First-principles data

With r2SCAN, we obtain for an O atom (bonded to 2 In and 1 Ga; 3.41 Å from the defect) at interstitial H (charge -1; as H on metal; nearest metals Ga at 1.5 Å, Ga at 3.0 Å, In at 3.0 Å, Ga at 3.1 Å and Ga at 3.2 Å) in amorphous InGaO_x (In/Ga = 3/1) (remark: such values missed their lab check; a learned potential made the glass; usually not the lowest form at this charge; the sign means little, as η is near 1) a ¹⁷O quadrupole coupling C_Q (eQV_zz/h) of 1.20 MHz and an electric-field-gradient (EFG) asymmetry η of 0.93.
Calculations on the coherent twin interface on the (111) plane in indium arsenide (InAs) (F4̄3m, cubic) (a rotation twin, under 2% compressive biaxial strain in the plane, repeated every 36 Å) with HSE06 on r2SCAN geometries (remark: not checked against measurements) yield a computed band gap of the perfect crystal of 0.423 eV.
Calculations on hexagonal wurtzite ZnO with 2.08% anion-site Se doping (stress-free, Zn48O47Se cell) with PBEsol (remark: not checked against measurements; the gap is narrow, which makes responses unsure) yield a longitudinal wave velocity along the c axis at constant electric displacement of 6.30 km s⁻¹.
With HSE06, we obtain for an O vacancy with added F near the interface of amorphous Al2O3 on β-Ga2O3(-201) (1.1 Å into the β-Ga2O3 from interface 1) (remark: one site in one model; not checked against measurements) a binding energy (positive if bound) relative to interstitial F 4.5 Å into the β-Ga2O3 (Fermi level at the VBM of β-Ga2O3) of 1.29 eV, a binding energy (positive if bound) relative to interstitial F 4.5 Å into the β-Ga2O3 (Fermi level at mid-gap of β-Ga2O3) of 4.99 eV and a binding energy (positive if bound) relative to interstitial F 4.5 Å into the β-Ga2O3 (Fermi level at the CBM of β-Ga2O3) of 1.36 eV.